- diamond (C), F_C center, charge-neutral, 1 unpaired spin: HSE06 (partly with r²SCAN force constants) + T-matrix (remark: not checked against measurements; leaves out scattering by the defect's spin or reorientation; from a small supercell, whose images affect the defect strongly) phonon-scattering resonance frequency f_res 9.3 THz